Computed values

1. amorphous Si3N4 surface with 4.3 NH2 nm⁻² and 4.3 NH nm⁻², CF3COOH adsorbed, 1.16 nm² cell, gas at 10 Pa: transition-state theory on r2SCAN+rVV10 (remark: not checked against measurements; one patch of a glass that a learned potential made; the slab has a lower form) common logarithm of the fraction of sites occupied by the intact molecule at equilibrium at 250 °C, disregarding reactions -4.5
2. amorphous SiO2 surface bearing 4.1 OH groups per nm², Si2Cl6 adsorbed, 1.45 nm² cell, gas at 10 Pa: transition-state theory on ωB97M-V//r2SCAN+rVV10 (remark: not checked against measurements; one patch of a glass that a learned potential made; the slab has a lower form) common logarithm of the fraction of sites occupied by the intact molecule at equilibrium at 250 °C, disregarding reactions -5.9
3. clean ruthenium (0001) surface, (cyclopentadienyl)tris(dimethylamido)hafnium adsorbed on a full inhibitor layer of benzaldehyde (bound by benzaldehyde → C7H5O* + ½ H2; 2.5 per nm²), less one molecule per cell,, 1.57 nm² cell, gas at 10 Pa: transition-state theory on rev-vdW-DF2//r2SCAN+rVV10 (remark: not checked against measurements; with estimated vibrations) common logarithm of the fraction of sites occupied by the intact molecule at equilibrium at 250 °C, disregarding reactions -6.7
4. amorphous Al2O3 surface bearing 7.2 OH groups per nm², trimethylaluminium adsorbed on a full inhibitor layer of acetic acid (bound by AcOH + OH* → C2H3O2* + H2O; 5.4 per nm²), less one molecule per cell,, 1.11 nm² cell, gas at 10 Pa: transition-state theory on ωB97M-V//r2SCAN+rVV10 (remark: not checked against measurements; one patch of a glass that a learned potential made; the reference layer relaxed to a lower form; the slab has a lower form; with estimated vibrations) common logarithm of the fraction of sites occupied by the intact molecule at equilibrium at 250 °C, disregarding reactions -0.6
5. clean tungsten (110) surface, tricarbonyl(cycloheptatriene)molybdenum adsorbed on a full inhibitor layer of bis(dimethylamino)dimethylsilane (bound by SiMe2(NMe2)2 → SiC4H12N* + C2H6N*; 1.3 per nm²), 1.48 nm² cell, gas at 10 Pa: transition-state theory on r2SCAN+rVV10 (remark: not checked against measurements; it binds more strongly between the inhibitors; with estimated vibrations) common logarithm of the fraction of sites occupied by the intact molecule at equilibrium at 250 °C, disregarding reactions -8.9
6. bare (100) face of TiN, tricarbonyl(1,3-cyclohexadiene)ruthenium adsorbed on a full inhibitor layer of acetylacetone (enol) (bound by Hacac → C5H7O2* + ½ H2; 3.4 per nm²), less one molecule per cell,, 1.78 nm² cell, gas at 10 Pa: transition-state theory on rev-vdW-DF2//r2SCAN+rVV10 (remark: not checked against measurements; its electronic state is in doubt; with estimated vibrations) common logarithm of the fraction of sites occupied by the intact molecule at equilibrium at 250 °C, disregarding reactions -11.4
7. bare Mo(110), MoCl5 adsorbed on a full inhibitor layer of hexanethiol (bound by HexSH → C6H13* + S* + ½ H2; 2.6 per nm²), less one molecule per cell,, 1.54 nm² cell, gas at 10 Pa: transition-state theory on optB88-vdW//r2SCAN+rVV10 (remark: not checked against measurements; its electronic state is in doubt; with estimated vibrations) common logarithm of the fraction of sites occupied by the intact molecule at equilibrium at 400 °C, disregarding reactions 0.0
8. amorphous HfO2 with 6.7 OH per nm², dichlorobis(cyclopentadienyl)hafnium adsorbed on a full inhibitor layer of acetic acid (bound by AcOH + OH* → C2H3O2* + H2O; 6.7 per nm²), 1.19 nm² cell, gas at 10 Pa: transition-state theory on r2SCAN+rVV10 (remark: not checked against measurements; one patch of a glass that a learned potential made; with estimated vibrations) common logarithm of the fraction of sites occupied by the intact molecule at equilibrium at 250 °C, disregarding reactions -5.8
9. bare Cu(111), pentakis(dimethylamido)tantalum adsorbed on a full inhibitor layer of butanethiol (bound by BuSH → C4H9S* + ½ H2; 6.1 per nm²), less one molecule per cell,, 1.48 nm² cell, gas at 10 Pa: transition-state theory on optB88-vdW//r2SCAN+rVV10 (remark: not checked against measurements; with estimated vibrations) common logarithm of the fraction of sites occupied by the intact molecule at equilibrium at 250 °C, disregarding reactions -8.9